First-principles data

With DFT (PBE), we obtain for HfTi3C2N2 [Pmm2] a density of states within about 0.2 eV of the Fermi level of 0.273 states/eV per atom.
Calculations on Sn [Fm-3m] (-1.2% uniaxial strain along [111]) with DFT (r2SCAN) yield a density of states within about 0.2 eV of the Fermi level of 0.494 states/eV per atom and a mean Fermi velocity of 15.99 10⁵ m/s.
Calculations on tetragonal C3GePb4 [P-4m2] (-1.5% biaxial strain in the (001) plane) with revPBE+D3(BJ) (remark: doubtful) yield a density of states within about 0.2 eV of the Fermi level of 0.171 states/eV per atom and an energy relative to the unstrained cell of 2.508 meV/atom.
With DFT (PBE), we obtain for trigonal Sb2SiSr [P3m1] a density of states within about 0.2 eV of the Fermi level of 0.892 states/eV per atom and a mean Fermi velocity of 2.614 10⁵ m/s.
Calculations on NiAs-type CrTe [P63/mmc] (+1.8% shear strain between [1-100] and [0001]) with DFT (PBE) yield a density of states within about 0.2 eV of the Fermi level of 0.559 states/eV per atom, a spin polarisation near the Fermi level of 41.90 %, a largest spin moment on one atom of 3.361 μB, an energy relative to the unstrained cell of 0.680 meV/atom and a shear stress of 0.514 GPa. Experiment gives unstrained CrTe (NiAs type, P63/mmc) an ordered moment of 2.45 μB (for Cr).
Calculations on SnVGe2 [Pmm2] (on the lattice of SnSiGe2) with DFT (PBE) yield a density of states within about 0.2 eV of the Fermi level of 0.946 states/eV per atom, a mean Fermi velocity of 1.943 10⁵ m/s, a spin polarisation near the Fermi level of 51.80 % and a largest spin moment on one atom of 1.091 μB.
With DFT (PBEsol), we obtain for tetragonal AsMnV [P4/nmm] (+1.5% biaxial strain in the (100) plane) (remark: doubtful: the cells may differ in a second way, such as a distortion that only some of them made, so their differences needn't come from the stated change) a density of states within about 0.2 eV of the Fermi level of 1.112 states/eV per atom, a spin polarisation near the Fermi level of 2.20 %, a largest spin moment on one atom of 2.317 μB, an energy relative to the unstrained cell of 0.784 meV/atom and a mean in-plane stress, positive in tension of 0.997 GPa.
Calculations on monoclinic CuZr [Cm] (+1% biaxial strain in the (001) plane, other dimensions held) with DFT (r2SCAN) yield a density of states within about 0.2 eV of the Fermi level of 0.910 states/eV per atom, an energy relative to the unstrained cell of 2.828 meV/atom and a mean in-plane stress, positive in tension of 2.648 GPa.